DFT-PBEsol gives I$_{Se}$ (next to 2 Ti and 1 Zr) in a sheet of ZrTiSe$_2$Te$_2$ (dopant: I, 25%) (remark: doubtful) a workfunction of 4.7 eV.